First-principles data

| Compound | Space group | Case | Method | Remark | Result |
|---|---|---|---|---|---|
| RbNdW2O8 | C2/c | (20-1) surface, ending in O (out of 3 O) over 2 O (out of 3 O), W, O, RbNd, O, W, 3 O, 3 O and W, from the bulk band edges | HSE06 | 4f levels left out | electron affinity 2.4 eV |
| K2NiF4-type ZrBa2S4 | - | Nb substituting for Zr | DD-RSH-CAM | further charges may be stable; The perfect crystal gains by a distortion that a defect or a carrier set off in another calculation, so it is probably unstable at 0 K, and these numbers are for the undistorted form | (+/0) level relative to the valence band maximum 1.25 eV; (+/0) level's depth below the conduction band minimum 0.47 eV |